First-principles data

Crystal, System, Theory, Remark, Excess activation energy of vacancy-mediated hopping over Ni's own (hop barrier difference less vacancy binding) [eV]
Ir substituted at the Ni position in non-crystalline Ni50Ta50, averaged over the different sites, PBEsol on r2SCAN geometries, the same calculation in r2SCAN missed its lab check; a learned potential made the glass; only 2 sites gave a value; sites were chosen for an easy hop of the host's atom, -0.02
Ru substituted at the Ni position in non-crystalline Ni55W45, averaged over the different sites, DFT-r2SCAN, this method missed its lab check; a learned potential made the glass; only 2 sites gave a value; sites were chosen for an easy hop of the host's atom, -0.04
Cu substituted at the Ni position in non-crystalline Ni60Nb40, averaged over the different sites, DFT-r2SCAN, this method missed its lab check; a learned potential made the glass; only 2 sites gave a value; sites were chosen for an easy hop of the host's atom, -0.16
Ir on Ni's site in amorphous Ni55W45, mean over sites, PBEsol on r2SCAN geometries, the same calculation in r2SCAN missed its lab check; a learned potential made the glass; sites were chosen for an easy hop of the host's atom, 0.06